Compound	Space group	System	Theory	Remark	Result
subsurface F interstitial at the Si-terminated Mo$_{3}$Si(110) surface	-	the most weakly bound atom of an adsorbed layer of 4.4 F atoms/nm² (3 per cell), with the others left on the surface, most stable site 2.15 to 4.3 Å deep	BEEF-vdW on rescaled rev-vdW-DF2 geometries	the same calculation in rev-vdW-DF2 missed its lab check on pure metals	energy relative to F on the surface 5.43 eV
amorphous In-Ga oxide (In:Ga = 1:5)	-	O atom (bonded to 1 In and 2 Ga; 3.17 Å from the defect) at an O vacancy (charge +2; the missing O was bonded to 3 Ga; nearest metals Ga at 2.2 Å, Ga at 2.6 Å, Ga at 2.9 Å, Ga at 3.1 Å and Ga at 3.1 Å)	r²SCAN	not checked against measurements; a learned potential made the glass; without the cell's charged background, about 0.2 eV higher per unit of positive charge; with the core hole its sign may differ	initial-state O 1s binding-energy shift (relative to its element's mean in the defect-free film) 0.29 eV; initial-state O 1s binding-energy shift (relative to the same atom without the defect) 0.04 eV
bare (110) surface of RuAl	-	ordered monolayer of the carboxylic acid C5H10O2 (R-COOH → RCOO* + ½ H2, R = butyl), 3.99 molecules per nm², 1 per cell	rev-vdW-DF2	this kind of calculation missed its lab check; r2SCAN+rVV10's magnetism here may be an artefact; such tilts were far too large	tilt of the tails from the surface normal 47 degrees
monoclinic hafnium dioxide	#14	pair made of Li in an interstitial position and a Ti-on-Hf substitution, charge -1, spin 1, about C1 symmetry, nucleus: Ti with 7 O at 2.09 to 2.38 Å and 1 Li at 2.31 Å, part of the defect and with the most spin	PBEsol on HSE06 geometries	not checked against measurements; the sign means little, as η is near 1	quadrupole coupling eQVzz/h of ⁴⁷Ti 22.4 MHz
uncovered (100) face of copper	-	Cl atom (in Cl4W; bonded to W, and to Cu of the surface; one of 4 alike) of the adsorbed product of the step WCl5 → WCl4* + Cl*, coverage 0.99 per nm²	r2SCAN on r2SCAN+rVV10 geometries	may be in another magnetic state; the product may have lower forms	Bader charge of Cl (ground state) -0.56 e; Bader charge of Cl (with the core hole, counting its charge) -0.03 e; adsorbate's gain of Bader electrons with the core hole (which overstates the charge transfer) 0.78
F dopant at the O site of amorphous Ga-Zn-O with cation ratio Ga:Zn = 5:1	-	at an O site originally bonded to Ga at 1.81 Å, Ga at 1.87 Å, Ga at 1.96 Å	HISS	a learned potential made the glass; not checked against measurements; one site in one model	Fermi level, counted upwards from the conduction band minimum, at which the ion takes two electrons and parts into a neutral O vacancy and a distant ion (charge +1) -0.45 eV
gas-phase reaction MoOF$_{4}$ + CH$_{3}$OH → MoO(CH$_{3}$O)F$_{3}$ + HF	-	-	ωB97M-V//ωB97X-D3(BJ)	this method missed its lab check on transition metals' reaction enthalpies	Gibbs energy of reaction at 100 °C and 1 bar -1.3 kJ/mol; Gibbs energy of reaction at 200 °C and 1 bar -0.1 kJ/mol; Gibbs energy of reaction at 300 °C and 1 bar 1.1 kJ/mol; Gibbs energy of reaction at 400 °C and 1 bar 2.2 kJ/mol
Re_2 cluster on the clean wurtzite ZnO(10-10) surface	-	lowest form found, unreacted with the surface	rev-vdW-DF2	the same calculation in r2SCAN+rVV10 missed its lab check; rests on an intact structure that is metastable against reacting with the surface; a cluster reacted with the surface in this method	binding energy per atom against isolated adatoms (positive if bound) 2.28 eV; energy to detach one atom as an isolated adatom 4.55 eV; energy per atom relative to the bulk metal 3.92 eV; binding energy per atom against free atoms (positive if bound) 4.16 eV
Cu_3 cluster on the clean m-WO$_{3}$(001) surface	-	lowest form found, unreacted with the surface	rev-vdW-DF2	the same calculation in r2SCAN+rVV10 missed its lab check	binding energy per atom against isolated adatoms (positive if bound) -0.38 eV; energy to detach one atom as an isolated adatom -0.24 eV; energy per atom relative to the bulk metal 0.84 eV; binding energy per atom against free atoms (positive if bound) 2.75 eV
diamond-cubic Ge	Fd-3m	P on Ge's site next to S on Ge's site, at the measured lattice, charge +1, atom: P with 3 Ge at 2.34 to 2.35 Å, part of the defect	HSE06 ΔSCF on r2SCAN geometries	such values missed their lab check, which had only other elements; one k-point can split like atoms by about 0.3 eV	core-level P 2p binding-energy shift (relative to P on Ge's site at charge +1) -1.18 eV
oxygen vacancy in amorphous indium–gallium oxide (In:Ga atomic ratio 1:1)	-	30 sampled sites that can trap electrons, Fermi level at the conduction band minimum	HSE06 (relaxed in HSE06)	a learned potential made the glass; not checked against measurements	share of sites whose stable charge is 0 20 %
Ru at the coincidence interface of Ir(111) with N-terminated WC-type TaN(0001)	-	one solute atom per 1.02 nm², matched at 16:13 surface cells, rotated by 13.9°, TaN strained by 2.7% and 2.7%	r²SCAN	this method missed its lab check; an idealized interface, with no sites tried inside the TaN; the fracture surfaces are metastable	Rice-Wang change in the work of separation per solute atom (negative if embrittling) (solute on the TaN fracture surface) 1.22 eV; change in the work of separation per area (solute on the TaN fracture surface) 0.19 J/m²
HCOOH adsorbed on Rh(111) precovered with 1.3 (Cp) per nm²	-	1.57 nm² cell	rev-vdW-DF2	-	shortest bond from adsorbate O to surface Rh 2.19 Å; longest O-C bond length within the adsorbate 1.31 Å; C-H bond length within the adsorbate 1.10 Å; O-H bond length within the adsorbate 1.03 Å
Fe on Mo's site beside O on S's site in free-standing monolayer 2H-MoS$_{2}$	-	-	r2SCAN+rVV10+SOC	such values missed their lab check	transition level above valence band (+1/0) 0.28 eV; transition level below conduction band (+1/0) 1.45 eV; transition level relative to the vacuum level (+1/0) -5.85 eV; transition level above valence band (0/-1) 1.20 eV; transition level below conduction band (0/-1) 0.53 eV; transition level relative to the vacuum level (0/-1) -4.92 eV
reaction H2* → 2 H* on Al-terminated Al3Ti(110) precovered with 21.4 H per nm²	-	1.4 nm² cell	rev-vdW-DF2	this method missed its lab check on clean surfaces' barriers; the barrier may be too high, as the path starts above the reactants' lowest state; the layer rearranges into a higher form than its reference, and a lower one may exist; DFT didn't follow the whole path; the clean surface's value is doubtful; it binds differently on the clean surface	energy of the transition state less that on the clean surface, both relative to the gas 1.04 eV
anatase titanium(IV) oxide	#141	Ni-on-Ti substitution, charge +2, spin 1, about C2 symmetry, nucleus: O with 1 Ni at 1.84 Å and 2 Ti at 1.98 to 1.99 Å, 2.59 Å from the atom with the most spin, mean of 2 alike	r2SCAN on HSE06 geometries	a lower, rearranged state exists	quadrupole coupling eQVzz/h of ¹⁷O -7.40 MHz; net spin on the atom (in its Voronoi cell) 0.008 electrons
aluminium antimonide	#216	Be substituting for Al at the Sb core of a 30° Shockley partial, Burgers vector 1/6⟨112⟩, line along ⟨110⟩, glide plane (111), core structure: glide set, with its core atoms paired along the line, one defect per 17.5 Å of line	HSE06 on r2SCAN geometries	not checked against measurements	most stable charge state (at the core, Fermi level at mid-gap) -1 e; most stable charge state (in the bulk, Fermi level at mid-gap) -1 e
aqueous cleavage of the In-O bond of In(OH)2(H2O)-OSn(OH)3 (a cluster model of an oxide of In, Ga, Zn or Sn, such as IGZO or ITO) by H2O2 (keeping its O-O bond)	-	3 further explicit waters, etchant at 1 mol/L, a path on which the metal first binds the new group	ωB97M-V/SMD//B3LYP-D4	this method missed its lab check; the change with temperature is unreliable; the metal has fewer neighbors than in many solids, so may react far more easily than its film; the metal may hold too few waters; ωB97M-V's barriers on metals are below measured ones; forms with a further bridge, which can be much lower, were left out	Gibbs energy barrier at 80 °C (largest rise from the reactants or any minimum reached first) 52.5 kJ/mol; log10 of the Eyring rate per bond in s⁻¹ (80 °C, 1 mol/L of etchant) 5.1
bond scission of adsorbed CHCHCHC that gives CCHCHC* and H* on platinum (111)	-	-	optB88-vdW//rev-vdW-DF2	not checked against measurements	reaction energy (each species adsorbed separately) 0.06 eV
clean Ir(111) single-crystal surface	-	ordered monolayer of the thiol C10H5F17S (R-SH → RS* + ½ H2, R = 1H,1H,2H,2H-perfluorodecyl), 2.62 molecules per nm², 1 per cell	optB88-vdW on rev-vdW-DF2 geometries	this kind of calculation missed its lab check; such changes were mostly too negative; noisy by about 0.05 eV	change in work function on coating -0.55 eV
hydrogen-passivated Si(100)-2×1 surface with a single H on every dimer atom	-	C atom (in C4H10O2Sb; bonded to 3 H and C; one of 2 alike) of the adsorbed product of the step Si-H* + Sb(OEt)3 → Si-Sb(OEt)2* + EtOH, coverage 0.85 per nm²	HSE06 ΔSCF on r2SCAN+rVV10 geometries	its lab check passed, but had no case like this; the product may have lower forms; less sure, as electrons probably drifted into a level that the hole pulls down	core-level C 1s binding energy (from the vacuum level of the adsorbate-free surface, calibrated to one measured line) 289.39 eV
Cl-covered In$_{0.5}$Ga$_{0.5}$As(110) at a coverage of 12.3 Cl atoms/nm², starting from the clean surface	-	removal of one surface atom as AsCl3(g), 1.46 nm² cell	RPBE//r2SCAN+rVV10	not checked against measurements; a rebuilt layer, which a real surface needn't reach; an upper bound; the alloy is an ordered stand-in	removal energy (at the easiest site found, with any ligands taken from the surface) 1.29 eV
a single In adatom at an A step (with a square microfacet) of Zn(0001)	-	-	transition-state theory on RPBE with r2SCAN+rVV10's prefactor	the same calculation in r2SCAN+rVV10 missed its lab check on barriers; only a scale, as the barrier is under 3 kT	rate per path of descending the step by a hop (250 °C) 5.1e+10 s⁻¹; rate per path of descending the step by a hop (400 °C) 9.4e+10 s⁻¹
Ag(111) surface carrying 1.2 adsorbed bromine atoms per nm², with no termination before adsorption	-	removal of one surface atom as Ag(g), 0.86 nm² cell	rev-vdW-DF2//r2SCAN+rVV10	not checked against measurements; an upper bound	removal energy (at the easiest site found, with any ligands taken from the surface) 3.14 eV